Simulation summary

aqueous [Co(NO3)(OH)(H2O)4]⁺, octahedral, singlet, ligand bound by 1 O; ligand, in any protonation state: nitrate; ωB97M-V/SMD//B3LYP-D4 with no outer waters (remark: a closed shell was kept, though an open one is lower); WBI(Co–O_ligand): 0.36; Co–OH Wiberg bond index: 0.60; Co–Ow Wiberg bond index (min): 0.26; maximum Co–OH₂ Wiberg bond index: 0.34